First-principles data

Calculations on a neutral La-on-Ba antisite defect in Ba2 La1 O6 Ta1 (space group Pm) (30-atom simulation cell) with r2SCAN meta-GGA yield a mean outward relaxation of the nearest neighbours around the defect of -0.155 Å and a largest displacement of a host atom of 0.730 Å.